Q: What does PBEsol give for an iodine substitutional on selenium (ISe) (next to 3 Sn) in a sheet of TiSn$_{2}$Se$_{6}$ (1 out of 18)?
A: The near-Fermi-level density of states (DOS, window half-width ≈ 0.4 eV) is 0.220 states/eV per atom.

Q: What does PBE give for ordered LiMg$_{0.25}$Hg$_{0.75}$ (Im$\bar{3}$m)?
A: The near-Fermi-level density of states (DOS, window half-width ≈ 0.4 eV) is 0.349 states/eV per atom, the Hill shear modulus is 16.36 GPa, the aggregate Young's modulus Y (VRH) is 41.72 GPa, the maximum phonon frequency at Γ (simulation cell) is 361.2 cm⁻¹, the enthalpy of mixing ΔH$_{mix}$ from the Pm$\bar{3}$m end members LiHg and LiMg is -12.08 meV atom⁻¹ and the polycrystalline Poisson's ratio ν (Hill average) is 0.275.

Task: estimate the r2SCAN result for a cadmium substitutional on tin (CdSn) (3-fold site) in Sn$_{4}$As$_{3}$ (R$\bar{3}$m) (1 out of 16) (remark: doubtful: the average over energy may be far from the value at the Fermi level itself, and can even change the other way).
Answer: near-Fermi-level density of states (DOS, window half-width ≈ 0.4 eV) 0.333 states/eV per atom

Task: estimate the PBE+D3 result for a neutral aluminum-on-tellurium antisite (AlTe) in CuAlTe$_{2}$ (R$\bar{3}$m) (28-atom supercell).
Answer: near-Fermi-level density of states (DOS, window half-width ≈ 0.4 eV) 0.331 states/eV per atom

Task: estimate the PBE result for a zinc substitutional on nickel (ZnNi) (site 3 of 3) in PdNi$_{3}$Si$_{4}$ (Pm) (with 8.33% zinc).
Answer: near-Fermi-level density of states (DOS, window half-width ≈ 0.4 eV) 0.308 states/eV per atom

Q: What does PW91 give for Ag$_{3}$In$_{4}$Sb (Pm)?
A: The near-Fermi-level density of states (DOS, window half-width ≈ 0.4 eV) is 0.355 states/eV per atom.

Task: estimate the LDA result for a zinc substitutional on aluminum (ZnAl) (next to 8 Al and 4 Ti) in TiGaAl (I$\bar{4}$m2) (1 out of 8).
Answer: near-Fermi-level density of states (DOS, window half-width ≈ 0.4 eV) 0.439 states/eV per atom

Q: What does LAK give for ordered Si$_{0.5}$Ge$_{0.375}$Sn$_{0.125}$ (P3m1)?
A: The near-Fermi-level density of states (DOS, window half-width ≈ 0.4 eV) is 0.039 states/eV per atom.

Q: What does r²SCAN+D3(BJ) give for a chlorine substitutional on sulfur (ClS) (next to 3 Nb) in NbMoSSe$_{3}$ (P3m1) (1 out of 6)?
A: The near-Fermi-level density of states (DOS, window half-width ≈ 0.4 eV) is 0.327 states/eV per atom.

Task: estimate the r2SCAN result for Sn substituting for Al in BaAlGe (P-6m2) (under +2.25% of biaxial strain in the (0001) plane (on the ordered crystal's own axes), 1 in 8).
Answer: near-Fermi-level density of states (DOS, window half-width ≈ 0.4 eV) 0.480 states/eV per atom

Task: estimate the PBE result for a neutral Ru vacancy in RuIr (P4/mmm) (32-atom cell).
Answer: near-Fermi-level density of states (DOS, window half-width ≈ 0.4 eV) 1.016 states/eV per atom

Task: estimate the rSCAN result for BaCuRuAs$_{2}$ (I$\bar{4}$m2).
Answer: near-Fermi-level density of states (DOS, window half-width ≈ 0.4 eV) 0.719 states/eV per atom

Q: What does rev-vdW-DF2 give for MoNbSe$_{4}$ (P$\bar{6}$m2)?
A: The near-Fermi-level density of states (DOS, window half-width ≈ 0.4 eV) is 0.401 states/eV per atom.

Q: What does BLYP give for α-Zr?
A: The near-Fermi-level density of states (DOS, window half-width ≈ 0.4 eV) is 1.255 states/eV per atom.

Task: estimate the AM05 result for a zinc substitutional on indium (ZnIn) in LiIn$_{3}$ (Pm$\bar{3}$m) (1 out of 24) (remark: doubtful).
Answer: near-Fermi-level density of states (DOS, window half-width ≈ 0.4 eV) 0.342 states/eV per atom

Q: What does LDA give for NiPS (P2$_{1}$3)?
A: The near-Fermi-level density of states (DOS, window half-width ≈ 0.4 eV) is 0.519 states/eV per atom.